DFT results

* InGaS3 (P61), -2% biaxial strain in the (0001) plane: PET-OMAD-S (machine-learned potential) strain energy E_s 3.574 meV/atom, mean biaxial stress (tension positive) -1.298 GPa
* hexagonal-diamond Ge (P63/mmc), +4.5% shear strain between [0001] and [1-100]: Tersoff (force field) strain energy E_s 7.596 meV/atom, shear stress τ 2.368 GPa
* Ir5GaAl4 (P4/mmm), +4.5% shear strain between [110] and [001]: CHGNet 0.3.0 (machine-learned potential) strain energy E_s 6.077 meV/atom, shear stress τ 3.144 GPa
* Ba2PrRuO6 (P4/mmm), +4.5% uniaxial strain along [100]: MACE-MPA-0 (machine-learned potential) strain energy E_s 14.55 meV/atom, applied uniaxial stress (σ > 0 for tension) 6.455 GPa
* hexagonal K₆AsBi (P6̄m2), +0.5% (101̄0) biaxial strain: DFT (PBEsol) strain energy E_s 0.135 meV/atom, mean biaxial stress (tension positive) 0.117 GPa
* Bi3Se4 (R-3m), -1% uniaxial strain along [0001]: GFN1-xTB (tight binding) (remark: doubtful: it relaxed to a cell whose proportions differ from the given one's by over 8%) strain energy E_s 0.179 meV/atom, applied uniaxial stress (σ > 0 for tension) -0.258 GPa
* cubic SiN₂ (Pa3̄), biaxially strained by +2.4% in the (001) plane, cell otherwise fixed: DFT (PBEsol) strain energy E_s 21.14 meV/atom, mean biaxial stress (tension positive) 18.39 GPa
* rhombohedral HgIn₄Sb₄Se (R3m), under uniaxial strain of -0.8% in the [112̄0] direction: PET-OMat-S (machine-learned potential) strain energy E_s 0.324 meV/atom, applied uniaxial stress (σ > 0 for tension) -0.356 GPa